With derived from evGW0 from r2SCAN and from G₀W₀@r2SCAN, we obtain for Hf2N2S (Immm) a quasiparticle gap opening in evGW₀ relative to one-shot G₀W₀ of 0.12 eV.
With derived from evGW0 from r2SCAN and from G₀W₀@r2SCAN, we obtain for TiSi7C8 (P3m1) a quasiparticle gap opening in evGW₀ relative to one-shot G₀W₀ of 0.13 eV.
Calculations on Hf2ON2 (C2/c) with derived from evGW0 from r2SCAN and from G₀W₀@r2SCAN yield a quasiparticle gap opening in evGW₀ relative to one-shot G₀W₀ of 0.12 eV.